Computed values

formula & space group & case & method & remark & result \\
\hline
clean ruthenium (0001) surface & - & ordered monolayer of the thiol C18H38S (R-SH → RS* + ½ H2, R = octadecyl), 1-molecule cell, 5.29 molecules/nm² & optB88-vdW on rev-vdW-DF2 geometries & this kind of calculation missed its lab check; such changes were mostly too negative; noisy by about 0.05 eV & Φ$_{coated}$ − Φ$_{uncoated}$ -2.40 eV \\
aqueous cleavage of the Si-O bond of Si(OH)3-OAs(OH)2 (a cluster model of arsenic-doped oxide) by HF with H3PO4 & - & 3 more waters included explicitly, 1 mol dm⁻³ etchant with its components already associated, proceeds associatively & PBE0-D3(BJ)/SMD//B3LYP-D4 & this method missed its lab check & product-complex free energy at 25 °C, referenced to the free reactants -13.5 kJ/mol \\
m-HfO$_2$ (001) slab in vacuum (P21/c, 6 cation layers) & - & bare 2×1 supercell of 53 Å² with 1 Ba substituting for Hf and 1 O vacancy, dopants in cation layer 2 from the surface & r2SCAN+rVV10 & not checked against measurements & energy of solution per Ba ion, rock-salt BaO taken up, monoclinic HfO$_2$ given off 0.874 eV per Ba; Δ(E$_{vac}$,near − E$_{vac}$,far) on doping (faces near to and far from the dopants) 0.05 eV \\
diamond cubic elemental silicon & - & complex formed by substitutional gold and substitutional gallium, charge 0, spin 1, about C3v symmetry, nucleus: Si with 4 Si at 2.36 to 2.37 Å, 5.82 Å from the atom with the most spin, mean of 3 alike & DD-PBE0 on HSE06 geometries & the ground state is unsure & spin density integrated over the atom's Voronoi cell 0.020 electrons \\
Ca/Ta co-substituted Pca2₁ HfO$_2$ (Ca on 3.12% of cation sites, Ta on 6.25% of cation sites) & - & 0 GPa, one Hf$_{29}$Ta$_2$CaO$_{64}$ quasirandom supercell, lowest of the unconstrained ferroelectric switching paths found, 32 formula units & GGA-PBEsol & not checked against measurements & ferroelectric switching barrier 56.2 meV per formula unit \\
gas-phase dissociative ionization e⁻ + CoCp(C2Me2)(CO) → Co(C2Me2)(CO)⁺ + Cp + 2 e⁻ & - & C2Me2: 2-butyne & r2SCAN-D4//ωB97X-D3(BJ) & not checked against measurements & E$_{th}$ (thermochemical, 0 K) 9.72 eV \\
amorphous In-Ga-Zn oxide (In:Ga:Zn = 1:2:1) & - & O atom (bonded to 1 In and 3 Ga; 2.96 Å from the defect) at interstitial H (charge -1; as H on metal; nearest metals In at 1.7 Å, Ga at 1.8 Å, Ga at 2.5 Å, Zn at 3.1 Å and Ga at 3.4 Å) & LAK on r2SCAN geometries & such values missed their lab check; a learned potential made the glass; usually not the lowest form at this charge; includes a lasting rearrangement of the glass & C_Q(¹⁷O) -2.13 MHz \\
α-aluminum(III) oxide & R$\bar{3}$c & complex formed by a magnesium substitutional on aluminum and a zinc substitutional on aluminum, charge +1, spin 3/2, about C1 symmetry, nucleus: O with 3 Al at 1.87 to 2.06 Å and 1 Mg at 2.33 Å, with the most spin & r2SCAN on HSE06 geometries & - & eQV_zz/h at the ¹⁷O nucleus -9.63 MHz; spin density integrated over the atom's Voronoi cell 0.594 electrons \\
wurtzite AlN & P63mc & Ca on Al's site next to Hf on Al's site, charge -1, spin 1/2, about C1 symmetry, nucleus: Al with 4 N at 1.80 to 1.91 Å, 5.44 Å from the atom with the most spin & DD-PBE0 on HSE06 geometries & - & ²⁷Al C$_Q$ -6.24 MHz; spin density integrated over the atom's Voronoi cell 0.007 electrons \\
monoclinic zirconium(IV) oxide & - & tin substitutional on zirconium, total magnetic moment 1 μB for q = +1 and 0 μB for q = 0 & HSE06 & such energies were too low in their lab check & vertical luminescence energy for conduction-band electron capture, initial defect charge +1 3.78 eV \\
Ru substituting for Al at the coincidence interface of Al-terminated θ-CuAl2(001) with two sheets of graphene & - & solute density one per 1.08 nm², 3:20 coincidence cell, 15° rotation, graphene strained by 3.5% and -0.4% & RPBE+D4 & not checked against measurements; an idealized interface, with no sites tried inside the graphene; its dispersion energy is unsure; its electronic state is unsure & impurity segregation energy at the most favourable site with respect to a substitutional lattice site in bulk CuAl$_2$ (negative = exothermic) -0.11 eV \\
amorphous Ga-Zn-O with Ga:Zn = 5:1 & - & Ga atom (bonded to 4 O; 3.45 Å from the defect) at an O vacancy holding two H (charge +2; as one H on metal and a hydroxyl; the missing O was bonded to 3 Ga; nearest metals Ga at 1.8 Å, Ga at 1.8 Å, Ga at 2.5 Å, Ga at 3.3 Å and Ga at 3.4 Å) & r²SCAN & such values missed their lab check; a learned potential made the glass & ⁷¹Ga quadrupolar coupling constant C_Q -12.2 MHz; quadrupolar asymmetry 0.54 \\
amorphous SiO2 with 1.4 free OH per nm² & - & ligand transfer O* + SOF2 → O-SOF* + F*, which hands F to a top Si atom (originally bonded to 4 O), 1.45 nm² cell & RPBE//r2SCAN+rVV10 & not checked against measurements; one patch of a glass that a learned potential made; the site is in a strained three-membered ring; the surface is metastable, as it has a lower form & reactant adsorption energy before reaction (negative means binding) 0.17 eV; E(product) − E(separated reactants) -1.04 eV \\
amorphous In-Zn oxide (In:Zn = 1:3) & - & O atom (neighbours Zn at 1.84 Å (which has 3 O), Zn at 1.94 Å (4 O), Zn at 1.96 Å (4 O), Zn at 2.24 Å (4 O); 3.4 Å from the defect) at an O vacancy holding one H (charge +1; as H on metal; the missing O was bonded to 4 Zn; nearest metals Zn at 1.9 Å, Zn at 2.0 Å, Zn at 2.1 Å, Zn at 2.7 Å and Zn at 3.4 Å) & LAK on r2SCAN geometries & such values missed their lab check; a learned potential made the glass & C_Q(¹⁷O) 2.87 MHz; quadrupolar asymmetry 0.39 \\
hydrogen adatom on Si-terminated Mo$_3$Si(110) bearing 14.8 preadsorbed Si atoms per square nanometre & - & supercell area of 1.35 nm² & r2SCAN+rVV10//rev-vdW-DF2 & the same calculation in rev-vdW-DF2 missed its lab check on clean surfaces; the surface itself rearranges; the layer has a lower arrangement that the search missed & formation energy with H$_2$(g) as the reference state -0.20 eV; coverage-induced change in adsorption energy from the clean surface (positive if weaker) -0.06 eV \\
originally adsorbate-free NiSi(010) (space group setting Pnma, shortest cell edge b) after an uptake of 7.1 S atoms/nm² & - & 1.13 nm² supercell & r2SCAN+rVV10 & a rebuilt layer, which a real surface needn't reach; the starting surface has a lower form & q_Ni from Bader analysis before modification, averaged over surface Ni that will bond to 1 added S -0.41 e; mean Bader charge of surface Ni bonded to 1 added S, after modification -0.20 e; initial mean bond distance to back-bonded Si neighbours, intact bonds, for surface Ni that takes up 1 added S 2.295 Å; post-modification average Ni–Si back-bond distance (unbroken bonds) at surface Ni sites with 1 added S 2.350 Å \\
the aqueous cleavage of the Ge-N bond of GeF3-NH2 (a cluster model of the oxidised surface of a nitride of Ge) by H2O2 (keeping its O-O bond) & - & 3 further explicit waters, etchant at 1 mol/L, associative path & ωB97M-V/C-PCM//B3LYP-D4 & this method missed its lab check & Gibbs energy of activation at 25 °C taken as the largest increase from the reactants or any preceding minimum 87.1 kJ/mol; lg(k/s⁻¹) per bond from Eyring theory at 25 °C and c(etchant) = 1 mol/L -2.5 \\
gaseous Nb(NEt2)3 & - & name: tris(diethylamido)niobium & G0W0@ωB97X-D3(BJ)//ωB97X-D3(BJ) & not checked against measurements & vertical ionization energy from occupied level 7 (counted from the HOMO, degenerate levels as one) 10.7 eV; vertical ionization energy from occupied level 8 (counted from the HOMO, degenerate levels as one) 11.1 eV; vertical ionization energy from occupied level 9 (counted from the HOMO, degenerate levels as one) 11.7 eV; vertical ionization energy from occupied level 10 (counted from the HOMO, degenerate levels as one) 11.8 eV; vertical ionization energy from occupied level 11 (counted from the HOMO, degenerate levels as one) 12.2 eV; vertical ionization energy from occupied level 12 (counted from the HOMO, degenerate levels as one) 12.5 eV \\
*N$_2$O → *N$_2$ + *O on Rh(111) predosed with chlorine to 6.0 atoms nm⁻² & - & supercell area of 1.01 nm² & optB88-vdW//rev-vdW-DF2 & not checked against measurements & ΔE$_r$ (each adsorbed species calculated separately) -2.13 eV \\
Cu in place of one Ti atom 2.2 Å below the Ti(0001) surface & - & - & BEEF-vdW on rescaled rev-vdW-DF2 geometries & the same calculation in rev-vdW-DF2 missed its lab check on pure metals; magnetic, but relaxed without spin & reaction energy ΔE for host + Cu(s) → Cu-substituted host + Ti(s) 0.26 eV; impurity segregation energy, E(this site) − E(same site type 4.5 Å deep) 0.17 eV \\
ZB gallium monoarsenide & - & osmium substitutional on gallium, most stable geometry for each charge state & r²SCAN & - & P$_{min}$ (q = 0), lowest principal value of the elastic dipole tensor P$_{ij}$ (P > 0 for expansion) -2.9 eV; intermediate eigenvalue of the elastic dipole tensor in charge state 0 (positive for lattice expansion) -2.6 eV; highest principal component of the elastic dipole tensor, P$_{max}$ (charge state 0, positive for expansion of the host) 2.9 eV \\
(La, P):HfO$_2$, antipolar orthorhombic Pbca, La/(all cations) = 9.38%, P/(all cations) = 9.38% & - & fully relaxed Hf$_{26}$La$_3$P$_3$O$_{64}$ supercell, one special quasi-random structure & LDA & not checked against measurements & energy relative to the monoclinic phase 47.7 meV per formula unit \\
wurtzite beryllium monoxide & P6$_3$mc & interstitial nickel diffusion, path: the lowest for long-range travel within one plane, charge 0 & r²SCAN & a rival form or path lies close; not checked against measurements & lowest principal component of the activation elastic dipole tensor, transition state minus the orientation average of the ground state (positive if the crystal expands) -7.0 eV; intermediate principal value of the saddle-point elastic dipole tensor relative to the orientation-averaged ground state (positive = expansive) -0.8 eV; maximum eigenvalue of the elastic dipole difference P$_{saddle}$ − ⟨P$_{gs}$⟩, with ⟨ ⟩ the average over orientations (positive = expansive) 8.3 eV \\
magnesium monoxide (MgO) & Fm$\bar{3}$m & mercury substitutional on magnesium, total magnetic moment 1 μB for q = -1 and 0 μB for q = -2 & r²SCAN & - & mass-weighted lattice relaxation ΔQ between the -1 and -2 charge states 1.19 amu^½ Å; peak atomic displacement for the -1/-2 charge-state pair 0.08 Å \\
amorphous In-Zn-O with In:Zn = 1:2 & - & hydroxyl's H at interstitial H (charge +1) & HSE06 on r2SCAN geometries & such values missed their lab check, which had only other elements; a learned potential made the glass; some sites aren't minima in HSE06; some sites include a lasting rearrangement of the glass & magnitude of the ²H NQCC C_Q, 27-site average 0.228 MHz; unsigned quadrupolar coupling C_Q of the ²H nucleus, lowest value among 27 sites 0.090 MHz; largest absolute ²H quadrupole coupling constant C_Q among 27 sites 0.304 MHz; standard deviation (1σ) of the magnitude of the ²H quadrupolar coupling constant C_Q over 27 sites 0.065 MHz; mean magnitude of the nuclear quadrupole coupling constant C_Q of ²H over the 3 sites whose O is bonded to 2 In 0.224 MHz; magnitude of the ²H NQCC C_Q, 6-site average for O–H groups bound through O to 2 In and 1 Zn 0.221 MHz \\
reconstructed C54 TiSi$_2$(001) slab with 23.0 O per nm² adsorbed & - & 1.57 nm² supercell & r2SCAN+rVV10 & a rebuilt layer, which a real surface needn't reach; from a provisional projection & average O–Si ICOHP of added O bonded to 2 Si -8.96 eV; ICOBI-derived mean bond order of O–Si bonds formed by added O having 2 Si in the first coordination shell 0.75 \\
3C-SiC & F-43m & Gd on C's site, charge +3, Gd relaxed off the site & HSE06 (partly with r2SCAN force constants) + T-matrix & not checked against measurements; the defect's scattering is probably a little low; a charged defect's resonance can depend on the cell's size; from a small supercell, whose images affect the defect strongly & lowest-lying phonon scattering resonance frequency, phase-shift derived, sharp or broad 1.9 THz \\
interstitial H in amorphous In-Sb oxide (In:Sb = 5:1) & - & mean over sites & DD-PBE0 & a learned potential made the glass; not checked against measurements; some of its traps are shallow in r2SCAN, and may ionise in a larger cell & trap depth E$_c$ − E$_t$ (+/-) -0.59 eV; E$_c$ − E(+1/-1), both charge states taken after any downhill hop -0.64 eV \\
strontium difluoride (SrF$_2$) & Fm$\bar{3}$m & fluorite structure, uniaxial tension along [100], all other stress components relaxed & r²SCAN & past the first instability in r2SCAN & strain energy at 17.5% tensile strain 147.0 meV per atom; strain energy at 20% tensile strain 190.8 meV per atom; strain energy at 22.5% tensile strain 239.9 meV per atom; strain energy at 25% tensile strain 294.0 meV per atom; strain energy at 27.5% tensile strain 352.9 meV per atom; strain energy at 30% tensile strain 416.2 meV per atom \\
fluorine interstitial defect in amorphous In-Ga-Zn oxide of metal composition In:Ga:Zn = 4:2:3 & - & - & r²SCAN & a learned potential made the glass; not checked against measurements; a lower hop is often missed; one hop doesn't show how mobile it is & site-to-site σ of the lowest single-hop barrier, F moving in charge state -1 0.57 eV \\
gaseous Cu(nacnac)(PF3) & - & name: (N,N'-dimethyl-2,4-pentanediiminato)(trifluorophosphine)copper & G0W0@ωB97X-D3(BJ)//ωB97X-D3(BJ) & not checked against measurements & vertical ionization energy from occupied level 7 (counted from the HOMO, degenerate levels as one) 10.4 eV; vertical ionization energy from occupied level 8 (counted from the HOMO, degenerate levels as one) 11.0 eV; vertical ionization energy from occupied level 9 (counted from the HOMO, degenerate levels as one) 11.3 eV; vertical ionization energy from occupied level 10 (counted from the HOMO, degenerate levels as one) 11.4 eV; vertical ionization energy from occupied level 11 (counted from the HOMO, degenerate levels as one) 12.6 eV; vertical ionization energy from occupied level 12 (counted from the HOMO, degenerate levels as one) 12.7 eV \\
Ge(111), with one H on each top Ge atom & - & etch step (*Ge)GeF3 + F2(g) → *GeF + GeF4(g) (F2 breaking the last Ge-Ge back bond; once the site has reacted with 2 HF), 1.25 nm² cell & r2SCAN+rVV10 & its k-points omit Γ, so the gap may be too wide & slab HOMO energy vs. vacuum before the reaction step -5.44 eV; pre-reaction lowest unoccupied energy level of the slab with respect to vacuum -3.98 eV \\